Calculated properties

| crystal | symmetry | case | theory | computed band-gap energy [eV] |
|---|---|---|---|---|
| CdInSbSe | R3m | (11-20) surface, 9.0 Å film | HSEsol | 1.7 |